r2SCAN+rVV10 run on bare (001) surface of monoclinic HfO2, surface O atom (bonded to 3 Hf; 2.7 Å below the adsorbate-free surface's top heavy atom) beside intact adsorbed Cl2, adsorbed at a surface density of 0.95 × 10¹⁴ per cm² (remark: the surface is metastable, as it has a lower form; partly dissociated, with a bond stretched by over 18%; at best metastable, as a reacted form is lower; a bond of the surface opens) finished: minimum bond distance r_min(O–Hf) = 2.02 angstrom, d_max(O–Hf) = 2.22 angstrom